At the r2SCAN+rVV10 level, Cl$_{3}$La$_{6}$PtRu$_{2}$ (C2/m) shows a partial DOS of La 5d states at E$_{F}$ per eV and La atom of 0.48, a partial DOS of La 4f states at E$_{F}$ per eV and La atom of 0.040, a partial DOS of Ru 4d states at E$_{F}$ per eV and Ru atom of 0.083, a partial DOS of Pt 5d states at E$_{F}$ per eV and Pt atom of 0.032 and a partial DOS of Cl 3p states at E$_{F}$ per eV and Cl atom of 0.029. At the r²SCAN level, Ti3FeC (Cmcm) shows a partial DOS of Ti 3d states at E$_{F}$ per eV and Ti atom of 0.70, a partial DOS of Fe 3d states at E$_{F}$ per eV and Fe atom of 0.56 and a partial DOS of C 2p states at E$_{F}$ per eV and C atom of 0.061. According to r²SCAN, Fe$_{2}$Mo$_{2}$Y (I4/mmm) has a partial DOS of Y 4d states at E$_{F}$ per eV and Y atom of 0.52, a partial DOS of Mo 4d states at E$_{F}$ per eV and Mo atom of 0.76 and a partial DOS of Fe 3d states at E$_{F}$ per eV and Fe atom of 0.60. According to r²SCAN, Rh$_{2}$Sc$_{3}$Y$_{2}$ (C2/m) has a partial DOS of Y 4d states at E$_{F}$ per eV and Y atom of 1.13, a partial DOS of Sc 3d states at E$_{F}$ per eV and Sc atom of 0.97 and a partial DOS of Rh 4d states at E$_{F}$ per eV and Rh atom of 0.21. At the r²SCAN level, Sm2Re3Si5 (P4/mnc) shows a partial DOS of Sm 5d states at E$_{F}$ per eV and Sm atom of 0.36, a partial DOS of Re 5d states at E$_{F}$ per eV and Re atom of 0.64 and a partial DOS of Si 3p states at E$_{F}$ per eV and Si atom of 0.12. At the r²SCAN level, Ca$_{4}$GaPd$_{3}$ (Pmm2) shows a partial DOS of Ca 3d states at E$_{F}$ per eV and Ca atom of 0.21, a partial DOS of Pd 4d states at E$_{F}$ per eV and Pd atom of 0.089, a partial DOS of Ga 4s states at E$_{F}$ per eV and Ga atom of 0.031 and a partial DOS of Ga 4p states at E$_{F}$ per eV and Ga atom of 0.65. According to r²SCAN, Zr2TiNi3PdAs4 (Pm) has a partial DOS of Zr 4d states at E$_{F}$ per eV and Zr atom of 0.25, a partial DOS of Ti 3d states at E$_{F}$ per eV and Ti atom of 0.43, a partial DOS of Ni 3d states at E$_{F}$ per eV and Ni atom of 0.19, a partial DOS of Pd 4d states at E$_{F}$ per eV and Pd atom of 0.076, a partial DOS of As 4s states at E$_{F}$ per eV and As atom of 0.005 and a partial DOS of As 4p states at E$_{F}$ per eV and As atom of 0.069. At the r²SCAN level, LiScTl$_{2}$ (P4/mmm) shows a partial DOS of Sc 3d states at E$_{F}$ per eV and Sc atom of 0.93, a partial DOS of Tl 6s states at E$_{F}$ per eV and Tl atom of 0.041 and a partial DOS of Tl 6p states at E$_{F}$ per eV and Tl atom of 0.36. According to r²SCAN, As$_{2}$Ti$_{3}$ (Pnma) has a partial DOS of Ti 3d states at E$_{F}$ per eV and Ti atom of 0.73, a partial DOS of As 4s states at E$_{F}$ per eV and As atom of 0.006 and a partial DOS of As 4p states at E$_{F}$ per eV and As atom of 0.051. At the r²SCAN level, CaGe$_{2}$Pt$_{3}$ (C2/m) shows a partial DOS of Ca 3d states at E$_{F}$ per eV and Ca atom of 0.21, a partial DOS of Pt 5d states at E$_{F}$ per eV and Pt atom of 0.29, a partial DOS of Ge 4s states at E$_{F}$ per eV and Ge atom of 0.037 and a partial DOS of Ge 4p states at E$_{F}$ per eV and Ge atom of 0.33. At the r²SCAN level, Sr3Pd2 (P4/mbm) shows a partial DOS of Sr 4d states at E$_{F}$ per eV and Sr atom of 0.21 and a partial DOS of Pd 4d states at E$_{F}$ per eV and Pd atom of 0.044. At the r²SCAN level, GePt$_{3}$Sc$_{4}$ (R$\bar{3}$m) shows a partial DOS of Sc 3d states at E$_{F}$ per eV and Sc atom of 0.65, a partial DOS of Pt 5d states at E$_{F}$ per eV and Pt atom of 0.24, a partial DOS of Ge 4s states at E$_{F}$ per eV and Ge atom of 0.034 and a partial DOS of Ge 4p states at E$_{F}$ per eV and Ge atom of 0.27. At the r²SCAN level, Se$_{8}$VZr$_{4}$ (C2/m) shows a partial DOS of Zr 4d states at E$_{F}$ per eV and Zr atom of 0.86, a partial DOS of V 3d states at E$_{F}$ per eV and V atom of 0.45 and a partial DOS of Se 4p states at E$_{F}$ per eV and Se atom of 0.093. According to r²SCAN, S$_{4}$Sc$_{2}$YZr (P2/m) has a partial DOS of Y 4d states at E$_{F}$ per eV and Y atom of 0.56, a partial DOS of Sc 3d states at E$_{F}$ per eV and Sc atom of 0.82, a partial DOS of Zr 4d states at E$_{F}$ per eV and Zr atom of 1.36 and a partial DOS of S 3p states at E$_{F}$ per eV and S atom of 0.081. According to r²SCAN, Cu$_{2}$MnZn (Fm$\bar{3}$m) has a partial DOS of Mn 3d states at E$_{F}$ per eV and Mn atom of 0.59, a partial DOS of Cu 3d states at E$_{F}$ per eV and Cu atom of 0.098 and a partial DOS of Zn 3d states at E$_{F}$ per eV and Zn atom of 0.009. At the r²SCAN level, Pt$_{3}$RhSn (Cmcm) shows a partial DOS of Rh 4d states at E$_{F}$ per eV and Rh atom of 1.27, a partial DOS of Pt 5d states at E$_{F}$ per eV and Pt atom of 0.69, a partial DOS of Sn 5s states at E$_{F}$ per eV and Sn atom of 0.052 and a partial DOS of Sn 5p states at E$_{F}$ per eV and Sn atom of 0.16.